According to PET-OMat-S (machine-learned potential), tetragonal AuCaP (I4̄m2) (remark: without LO-TO splitting) has a maximum zone-center phonon frequency (no LO-TO splitting) of 360 cm⁻¹.
According to LAK, hexagonal Al₂SrP₂ (P6₃/mmc) has a hole effective mass (harmonic mean over directions) of 0.245 m₀ and a median optical excitation energy of 4.657 eV.
According to r²SCAN-L, tetragonal ScCuMg₂S₄ (I4̄2m) has a hole effective mass (harmonic mean over directions) of 2.134 m₀.
According to mBEEF, Ti2MnFePd2Al2 (P-4m2) has a computed Eg of 0.0 eV.
At the GGA-PBEsol level, tetragonal Al₅AgCo₄ (P4/mmm) shows a wavenumber of the lowest-lying optical phonon at the Brillouin zone centre (negative if imaginary) of 66.52 cm⁻¹.
According to SCAN, orthorhombic V₃GeO₈ (Immm) has a maximum spin magnetic moment on a single atom of 1.057 μ_B.
According to HSE03, trigonal barium tetragermanate (P321) ((112̄0) biaxial strain, ε∥ = +1.6%, ε⊥ = 0) has a computed lowest direct band-gap energy E_dir of 4.736 eV.
When Sb (amorphous) is measured, the band gap is 0.1 eV. According to r²SCAN+rVV10, simple cubic antimony has a computed Eg of 0.0 eV.
According to r²SCAN, trigonal ZnHgSSe (P3m1) has a mean atomic volume of 24 A^3/atom.
At the HSE06+D3 level, triclinic C₄H₈N₂O₂Te (P1̄) shows a density ρ of 2.261 g/cc, a mean NN distance of 1.181 Å, a unit-cell edge length a of 6.092 Å, a b of 7.229 Å, a c-axis lattice parameter of 8.715 Å and a mean bond length between the Te site and its 2 nearest neighbours of 2.110 Å.
At the r²SCAN-L level, monoclinic C₆H₈N₈S₈ (C2/m) (at a pressure of 3 GPa) shows an average DOS within approximately ±0.4 eV of the Fermi level of 0.123 states/eV per atom.
According to PET-OMat-S (machine-learned potential), a sheet of MgSnSSe (remark: without LO-TO splitting) has a maximum zone-center phonon frequency (no LO-TO splitting) of 426 cm⁻¹.
According to LDA, Cd2SnS3 (Immm) has an average DOS within approximately ±0.2 eV of the Fermi level of 0.141 states/eV per atom.
At the rVV10 level, triclinic C₉H₅N (P1̄) (+3% equibiaxial strain in (010)) (remark: doubtful: the cell may not be fully relaxed) shows a computed lowest direct band-gap energy E_dir of 2.804 eV.
According to SevenNet-0+D3(BJ) (machine-learned potential), monoclinic ordered WS₁.₅Se₀.₅ (Cm) (+2.4% equibiaxial strain in (100)) has a mean atomic volume of 19 A^3/atom.
According to HSE06, CaNb2O6 (P4/mmm) has a computed Eg of 2.8 eV.
According to HISS, CrV3P4 (Pm) has an average DOS within approximately ±0.2 eV of the Fermi level of 0.354 states/eV per atom.
At the HSE06 level, tetragonal PtLaBa (P4/nmm) (remark: doubtful) shows an average DOS within approximately ±0.2 eV of the Fermi level of 0.821 states/eV per atom.
According to GGA-PBEsol, Sr3CuMoO6 (C2/c) has a maximum spin magnetic moment on a single atom of 0.734 μ_B.
At the r²SCANh level, monoclinic Zn₂Si₂PSb₂As (C2) shows a computed lowest direct band-gap energy E_dir of 1.174 eV.
At the r²SCAN+rVV10 level, CaAt2 (P-3m1) (remark: doubtful) shows an effective mass of electrons of 0.20 m₀.
At the EAM (force field) level, Ag7Cu (P4/mmm) (-2% biaxial strain in the (110) plane) shows a mean atomic volume of 16 A^3/atom.
According to GGA-PBEsol, tetragonal Zn₃CoTi₈ (P4/mmm) (+3% shear, axes [110] and [001]) has an average DOS within approximately ±0.4 eV of the Fermi level of 0.901 states/eV per atom, a spin polarisation near the Fermi level of -0.47 %, a maximum spin magnetic moment on a single atom of 0.360 μ_B, a ΔE vs. the undeformed cell of 4.162 meV atom⁻¹ and a τ_shear of 3.013 GPa.
According to HSE06, monoclinic Zr₃CaSrO₈ (Cm) has a mean bond length between the Ca site and its 3 nearest neighbours of 2.385 Å.